DFT results

[r2SCAN meta-GGA] Sc5Co4Ru [P4/mmm]: volume-specific absorption cross-section σ_abs/V of a small sphere in H₂O (400–700 nm) = 13 μm²/μm³, volume-specific absorption cross-section σ_abs/V of a small sphere in H₂O (700–1350 nm) = 5.2 μm²/μm³